Simulation summary

r2SCAN+U run on Gd2Mo2O7 (I41/a) finished: conduction-band effective mass = 1.70 mₑ
r2SCAN run on La2SbO5F (P21/c) finished: conduction-band effective mass = 1.20 mₑ